Computed values

When Zr substituting for Hf in HfRu2FeC (P2/m) (1 in 6) is calculated with DFT (LDA), the electronic density of states near the Fermi level (within about 0.4 eV) is 0.565 states/eV per atom.
We ran r²SCAN+SOC on ordered Sn$_{0.0625}$Ge$_{0.9375}$ (P$\bar{4}$2m) and found that its electronic density of states near the Fermi level (within about 0.4 eV) is 0.028 states/eV per atom.
We ran SOGGA on a neutral carbon interstitial defect in Mn$_{6}$N (C2/m) (28-atom cell) and found that its electronic density of states near the Fermi level (within about 0.4 eV) is 1.163 states/eV per atom.
When an antimony dopant on a selenium site in NpOSe (P4/nmm) (1 in 8) is calculated with DFT-PBEsol (remark: doubtful), the electronic density of states near the Fermi level (within about 0.4 eV) is 1.777 states/eV per atom and the spin polarisation near the Fermi level is 86.54 %.
When Sc$_{3}$Au$_{2}$Ga$_{4}$ (C2/m) is calculated with DFT-HSE06, the electronic density of states near the Fermi level (within about 0.4 eV) is 0.363 states/eV per atom.
We ran r²SCAN+SOC on a neutral vacancy on the germanium sublattice in Y$_{2}$Zn$_{6}$Ge$_{3}$ (P31m) (33-atom cell) and found that its electronic density of states near the Fermi level (within about 0.4 eV) is 0.243 states/eV per atom.
When a manganese dopant on a nickel site in NiAgCu$_{2}$Al$_{6}$ (P3m1) (1 in 4) is calculated with DFT-r2SCAN, the electronic density of states near the Fermi level (within about 0.4 eV) is 0.219 states/eV per atom.
When Ir$_{3}$Ni$_{3}$GeSi$_{5}$ (Pmm2) is calculated with DFT-PBEsol, the electronic density of states near the Fermi level (within about 0.4 eV) is 0.310 states/eV per atom.